{"compound": "CrZnCuF₆", "space_group": "P-31c, trigonal", "method": "r2SCAN", "net moment [μB per atom]": 0.3}
{"compound": "fcc Co", "method": "LAK", "net moment [μB per atom]": 1.9, "lab value": "saturation moment per atom 1.7 μB (close-packed cubic)"}
{"compound": "PdNi", "space_group": "R-3m, rhombohedral", "method": "LDA", "remark": "doubtful", "net moment [μB per atom]": 0.5}
{"compound": "CoMn₃La₄Si₄", "space_group": "Pmm2, orthorhombic", "method": "PW91", "net moment [μB per atom]": 0.4}
{"compound": "Ta3Co8Al", "space_group": "R3m", "system": "at 10 GPa", "method": "PBE", "net moment [μB per atom]": 0.2}
{"compound": "MnPS₃", "space_group": "C2/m, monoclinic", "system": "biaxially strained by +1.6% in the (001) plane", "method": "TASK", "net moment [μB per atom]": 0.0}
{"compound": "Ni", "space_group": "Fm-3m, cubic", "method": "r2SCAN", "net moment [μB per atom]": 0.8, "lab value": "saturation moment per atom 0.61 μB (fcc)"}
{"compound": "MnSnNP", "space_group": "P3m1", "system": "+1% uniaxial strain along [1-100]", "method": "PBE", "net moment [μB per atom]": 0.6}
{"compound": "Nb3VO8", "space_group": "P2/m", "method": "PBEsol", "net moment [μB per atom]": 0.2}
{"compound": "MnB₄", "space_group": "Pnnm, orthorhombic", "system": "ferromagnetic configuration", "method": "MS2", "net moment [μB per atom]": 0.1}
{"compound": "NiAuMn₂Sb₂", "space_group": "P-62m, hexagonal", "method": "PBEsol", "net moment [μB per atom]": 1.3}
{"compound": "V₂Mo₂S₇Te", "space_group": "P3m1, trigonal", "system": "biaxially strained by -1% in the (0001) plane", "method": "PBE+D3(BJ)", "net moment [μB per atom]": 0.1}
{"compound": "MnTa2W2Cr", "space_group": "C2/m", "method": "r2SCAN", "net moment [μB per atom]": 0.5}
{"compound": "EuCd2PSb", "space_group": "P3m1", "method": "r2SCAN", "net moment [μB per atom]": 1.4}
{"compound": "Ni₃Cu₃Mn₂", "space_group": "P4mm, tetragonal", "system": "in the unit cell of Mn₂Pt₃Ni₃", "method": "LDA", "net moment [μB per atom]": 1.1}
{"compound": "AlCo", "space_group": "Pm-3m", "system": "on the lattice of HfCo", "method": "PBE", "net moment [μB per atom]": 0.3}